Cs3Ca2F7 (I4/mmm) | r2SCAN | formation energy per atom -3.6 eV per atom